α-In2Se3-type In2Te3 monolayer, polarization flipped uniformly, lattice held fixed, start state fourfold metal lower and sixfold metal upper, s = path length covering all atoms
functional: r2SCAN+rVV10
remark: not checked against measurements
electrostatic potential step at s = 2.13 Å (vacuum above minus below): -0.47 V
electrostatic potential step at s = 2.43 Å (vacuum above minus below): -0.29 V
electrostatic potential step at s = 2.71 Å (vacuum above minus below): 0.00 V

IrCl3 on Si-precovered Ir(111) (7.8 Si/nm²), 1.03 nm² surface supercell
functional: rev-vdW-DF2
remark: the surface itself rearranges; a pose with a barely broken bond is lower; an adsorbed state may be short-lived; it may split as it lands
shortest bond from adsorbate Ir to surface Si: 2.26 Å
shortest bond from adsorbate Cl to surface Si: 2.25 Å
longest Ir-Cl bond length within the adsorbate: 2.42 Å

a shorted capacitor of polar (Pca21) Hf0.5Zr0.5O2 (001) between TiC(110) electrodes, 8 cation planes thick, ordered alloy, rock-salt TiC strained to fit the film, single domain, polarization counted from cubic fluorite
functional: LDA on r2SCAN+rVV10 geometries
remark: the same calculation in HSE06 missed its lab check; an electrode reconstructed; an interface reacted
electron barrier (interface that the polarization points away from): 1.57 eV
electron barrier (interface that the polarization points toward): 1.06 eV
hole barrier (interface that the polarization points away from): 2.42 eV
hole barrier (interface that the polarization points toward): 2.93 eV

H-terminated 4H-SiC(0001) (one H per surface Si), F atom (bonded to Si of the surface; accepting an H bond from F) of reacted F2 (split into F (on Si) and HF (with H from the slab, with no bond to the surface)), coverage = 1.02/nm2
functional: r2SCAN ΔSCF on r2SCAN+rVV10 geometries
remark: other products may be lower
core-level F 1s binding energy (from the vacuum level of the adsorbate-free surface, calibrated to one measured line): 691.43 eV

B at the Cu/TaN coincidence phase boundary, (111) plane of Cu against the N-terminated (0001) plane of WC-type TaN, one solute atom per 0.66 nm², with TaN strained -0.6% and -0.6% to fit a 4:3 surface-cell match at 30° rotation
functional: r2SCAN meta-GGA
remark: this method missed its lab check; an idealized interface, with no sites tried inside the TaN; the fracture surfaces are metastable
Rice-Wang change in the work of separation per solute atom (negative if embrittling) (solute on the Cu fracture surface): 1.31 eV
change in the work of separation per area (solute on the Cu fracture surface): 0.32 J/m²

(0001) face of hexagonal-phase La2O3 after hydroxylation, with OH at an areal density of 10.0 nm⁻², N atom (in C6H19N3OTa; bonded to 2 C and Ta; accepting an H bond from O; one of 2 alike) of the adsorbed product of the step O-Ta(NMe2)4* + H2O → O-Ta(NMe2)3(OH)* + HNMe2 (earlier: Ta(NMe2)5 binds at O-H and loses NMe2 as HNMe2), coverage = 0.83/nm2
functional: r2SCAN ΔSCF on r2SCAN+rVV10 geometries
remark: not checked against measurements; one of several forms of this termination; the surface is metastable, as it has a lower form; the product may have lower forms
initial-state part of the N 1s shift (relative to N bonded to 2 C and Ta in gaseous Ta(NMe2)5, a mean over 5 such atoms): -0.76 eV

amorphous TiSi2O6, one CH4 molecule, at one cell's bottleneck, in a ring of 3 Ti, 4 Si and 7 O atoms, centred 2.17 Å from the nearest atom of the undisturbed glass, closest contact H to O 2.09 Å
functional: r2SCAN+rVV10
remark: not checked against measurements; a learned potential made the glass
barrier to permeation (highest point of the easiest path through the glass, relative to the free gas): 1.86 eV
zero-point correction to the barrier to permeation: 0.16 eV

monoclinic gallia, defect pair of a Ti dopant on a Ga site and a H interstitial (Ti_Ga–H_i), Ga site with 6 O ligands, mean bond length 2.00 Å, net spin moment 0 μB when the charge is +2 and 1 μB when it is +1, metastable geometry at charge +1
functional: HSE06 hybrid DFT
remark: the pair isn't bound at some charges; the host also self-traps holes; such barriers missed their lab check, and real ones can be far lower
classical capture barrier from the configuration-coordinate curves (hole capture at charge +1): 1.19 eV
Marcus capture barrier (hole capture at charge +1): 1.04 eV

Hf0.5Zr0.5O2:(Sr,W) in the polar Pca2₁ phase, on 6.25% and 6.25% of cation sites respectively, unstressed, one Hf14Zr14Sr2W2O64 SQS, uniform polarization inversion, SA-type oxygen displacement across the cation planes, Pbcm structure on the path
functional: r2SCAN meta-GGA
remark: not checked against measurements
switching barrier: 138.4 meV per formula unit
energy of the reversed state relative to the start, with the dopants left in place: 2.3 meV per formula unit
spontaneous polarization (half the charge switched along c): 70.2 μC/cm²

gaseous Mo(acac)3, name: tris(acetylacetonato)molybdenum
functional: ωB97X-D3(BJ)
Hirshfeld charge on the Mo atom: 0.63 e
Hirshfeld charge on each acetylacetonato ligand: -0.21 e
Hirshfeld spin population on the Mo atom: 2.46
Hirshfeld spin population on each acetylacetonato ligand: 0.18

Si(SiH3)3-SiH3 + OH⁻ + N(CH3)4⁺ (aqueous Si–Si cleavage, Si cluster model), with 3 extra water molecules treated explicitly, 1 mol L⁻¹ preassembled etchant, via an associative pathway
functional: r2SCAN-D4/SMD//B3LYP-D4
remark: this method missed its lab check
Gibbs energy of the reactant complex relative to the separated reactants (25 °C): 32.9 kJ/mol
Gibbs energy of the first transition state relative to the separated reactants (Si-O forms, 25 °C): 52.5 kJ/mol
Gibbs energy of the first intermediate relative to the separated reactants (adduct, 25 °C): 46.2 kJ/mol
Gibbs energy of the second transition state relative to the separated reactants (Si-Si breaks, 25 °C): 65.3 kJ/mol
Gibbs energy of the second intermediate relative to the separated reactants (with the bond broken and a new group on the center, 25 °C): 52.8 kJ/mol
Gibbs energy of the third transition state relative to the separated reactants (H transfer, 25 °C): 47.4 kJ/mol

clean monoclinic HfO2(-111) surface, one impact of a neutral 25 eV Ne atom, incident at 90° to the surface plane, undeflected path 0.80 Å from O and 1.59 Å from Hf, respectively 1.2 and 1.2 Å beneath the highest host atom, depth positive below that atom, target temperature 0 K
functional: r2SCAN molecular dynamics
remark: one trajectory, not a mean
depth of the projectile (at 0.8 fs): -2.42 Å
depth of the projectile (at 5 fs): -1.77 Å
depth of the projectile (at 9.2 fs): -1.12 Å
depth of the projectile (at 13.5 fs): -0.47 Å
depth of the projectile (at 18.3 fs): 0.16 Å
depth of the projectile (at 19.4 fs): 0.28 Å

amorphous In-Ga-Zn oxide (In:Ga:Zn = 5:1:3), O atom (bonded to 3 In and 1 Zn; 3.12 Å from the defect) at an O vacancy holding one H (charge +1; as H on metal; the missing O was bonded to 2 In and 2 Zn; nearest metals Zn at 1.8 Å, In at 2.2 Å, In at 2.2 Å, Zn at 2.9 Å and Zn at 3.5 Å)
functional: LAK on r2SCAN geometries
remark: such values missed their lab check; a learned potential made the glass
quadrupole coupling C_Q of ¹⁷O: -1.45 MHz

2H-molybdenum(IV) sulfide [P6_3/mmc, hexagonal], defect pair of a C dopant on a S site and a Se dopant on a S site (CS–SeS), 2H polytype, lattice parameters from experiment, C3v defect in the 0 charge state
functional: RPBE
mean distance from C to 3 Mo neighbours (for the defect's C): 2.021 Å

amorphous InGaZnO4 with 6.9 OH per nm², band of the Ga-O stretch of O bonded to Ga and Si (mixed with the antisymmetric Si-Cl stretch of Cl bonded to Si; Si-Cl stretch of Cl bonded to Si; one mode per cell) at the reacting site after the step O-H* + Si2Cl6 → O-Si(SiCl3)Cl2* + HCl (SiCl3 = trichlorosilyl), 1.2 nm² cell
functional: rev-vdW-DF2
remark: one small patch, and a learned potential made the glass; the product may have lower forms
mean length of the stretching bonds: 1.830 Å

ZrO2 [Pca21], polar orthorhombic structure, axes b < c < a, in shear on (001) along [100], other stresses relaxed
functional: r2SCAN meta-GGA
shear modulus (at small strain): 85 GPa